First-principles data

According to HISS, an O dangling bond (backed by one Si) with added CH3 near the interface of SiO2 on Si(001) (model 2) (at a depth of 3.8 Å in amorphous SiO2 from interface 2) (remark: one site in one model; its depth differs with its charge; the site was built around H, so may be tight; a lower structure may be missing; not checked against measurements) has a CH3 binding energy (positive = bound), free-radical reference, Fermi level at the top of the Si valence band of 3.42 eV, an Eb (>0 bound, free CH3 radical reference) at midgap EF of Si of 2.72 eV and a binding energy relative to an isolated CH3 radical (positive if bound), EF at the Si conduction-band minimum of 2.01 eV.